{"compound": "C13H9ClF5N", "space_group": "Pc", "method": "r²SCAN+rVV10", "average electron effective mass [m₀]": 1.90}
{"compound": "LiSrLuS3", "space_group": "C2/m", "method": "DFT (r2SCAN)", "average electron effective mass [m₀]": 0.42}